## a-InGaZnO (In:Ga:Zn = 1:3:6), Zn atom (bonded to 4 O; 3.59 Å from the defect) at interstitial H (charge -1; as a hydroxyl; nearest metals Zn at 2.4 Å, Ga at 2.4 Å, Ga at 2.6 Å, Ga at 2.8 Å and Zn at 3.1 Å)
HSE06 on r2SCAN geometries results
remark: such values missed their lab check; a learned potential made the glass; metals trap two of the electrons, and in HSE06 such forms are almost never as stable as charge +1
⁶⁷Zn NQCC (C_Q): -18.5 MHz

## reaction MoCp(NO)* → Mo(Cp)* + NO* on Mo(110)
harmonic transition-state theory on rev-vdW-DF2 results
remark: this method missed its lab check on barriers; an adsorbate's ring lies on the surface, and has nearly left its metal; only an estimate, as no saddle converged
log₁₀(k_−1/s⁻¹), reverse step, per site with θ = 1 for each reacting adsorbate, T = 300 °C: 5.5

## trinickel silicide (Ni3Si) [Pm-3m], V_Si–Ar complex, Ar next to 12 Ni
r²SCAN results
remark: rough, from a coarse k-mesh
relaxation volume ΔV_rel: 11.5 Å³

## the gas-phase protolysis Ru(NH2)F4 + NH3 → Ru(NH2)2F3 + HF
r2SCAN-D4//ωB97X-D3(BJ) results
remark: the same calculation in ωB97M-V missed its lab check on activation energies
ΔH‡ (298 K, doublet path, vs. separated reactants): -45.2 kJ/mol

## oxygen vacancy near the interface between Al2O3 and Ga-terminated GaAs(001), 4.7 Å into the amorphous Al2O3 from interface 2, the lower cation-terminated (001) face of GaAs against Al2O3, at a site bonded to 4 Al
HISS results
remark: one site in one model; one charge is only metastable; includes a wider rearrangement of the stack; not converged with the cell's size; a lower structure may be missing; the same calculation in HSE06 missed its lab check
ε(+2/+1) − E_VBM, GaAs: 1.93 eV

## one Se atom on free-standing monolayer 1H-WSe2 with two Se vacancies, one in each face and as close as they can be
RPBE-D3(0) on r2SCAN+rVV10 geometries results
remark: r2SCAN+rVV10 missed the one such barrier measured; bonds of the sheet break open; changing places with one of the sheet's atoms may be far easier; partly strain, at r2SCAN+rVV10's lattice constant
TS energy for crossing the sheet (free-atom reference): -1.83 eV
transition-state energy for passing through, relative to an adatom on the pristine sheet: -0.49 eV

## dimolybdenum carbide (Mo2C) [Pbcn], V_Mo–N complex, N next to 5 Mo, host C displaced off the lattice sites
r²SCAN results
d_min(N-Mo): 2.06 angstrom
N–vacancy distance (vacancy on the nearest ideal C site): 0.05 angstrom
separation between the nitrogen atom and the closest vacant molybdenum lattice site: 2.1 angstrom

## hydrogen-terminated AlN(0001) surface, reaction H2O(g) + H* → OH* + H2(g) (exchange with a surface group; the molecule's H atom bonds to the surface group's H atom, and the rest of the molecule stays on the surface) at a surface Al atom, H on three top atoms in four, 1.00 nm² cell
ωB97M-V//r2SCAN+rVV10 results
remark: not checked against measurements; a higher saddle may lie on the way; the saddle covers only a later part of the step; the saddle covers only part of the step; the saddle may be that of another motion
Ea,rev (from adsorbed products): 0.01 eV

## ruthenium (Ru) [P6_3/mmc], atomic sulfur adsorbed on the (0001) surface, unreconstructed, with the B step (close-packed, with a triangular microfacet), on the vicinal (01-19) surface with terraces 10.5 Å wide on average, between A and B steps in turn, one S per 8.1 Å of step, with S at the step, bonded to 1 Ru of the step's foot, 2 Ru of the terrace and 2 Ru of the step's edge
PBEsol results
remark: converged only to about 0.04 eV
work function minus that of the bare surface: -0.02 eV

## clean, dimerized Si0.5Ge0.5(100) with p(2x2) dimer buckling, C atom (in CH3; bonded to 3 H, and to Si of the surface) of reacted GaMe3 (split into C2H6Ga (on Ge) and CH3 (on Si)), coverage 0.82 per nm²
r2SCAN+rVV10 results
remark: one random arrangement of the alloy; other products may be lower
bonded C–H distance: 1.09 angstrom
interatomic distance of the C-Si bond (adsorbate to substrate): 1.88 angstrom
height above the topmost non-hydrogen atom of the adsorbate-free surface: 1.4 angstrom

## Ga-Zn-O in the amorphous phase (Ga:Zn at. ratio 2:1), Zn atom (bonded to 4 O; 2.63 Å from the defect) at interstitial H (charge -1; as H on metal; nearest metals Ga at 1.6 Å, Ga at 2.5 Å, Zn at 2.6 Å, Ga at 2.9 Å and Ga at 3.1 Å)
r²SCAN results
remark: such values missed their lab check; a learned potential made the glass; usually not the lowest form at this charge
⁶⁷Zn NQCC (C_Q): 11.3 MHz
electric-field-gradient (EFG) asymmetry η: 0.27

## one additional F atom incorporated in an amorphous Ti42C17N41 matrix, mean over cells, no tunneling
r2SCAN + harmonic transition-state theory results
remark: not checked against measurements; a site's energy may be too low, if the glass itself settled; a cell of the glass isn't fully settled; the settled glass's own saddles weren't calculated, which makes the barrier unsure; a most stable site has a host atom moved to another place, and a lower one may have been missed; the glass itself settled at a site, which makes this unsure; for H in metallic glasses such barriers are mostly above the measured ones; a learned potential made the glass; may be off by several orders of magnitude
diffusion coefficient at 25 °C as log₁₀(D/(m²/s)): -51.7
diffusion coefficient at 100 °C as log₁₀(D/(m²/s)): -42.7
diffusion coefficient at 400 °C as log₁₀(D/(m²/s)): -26.7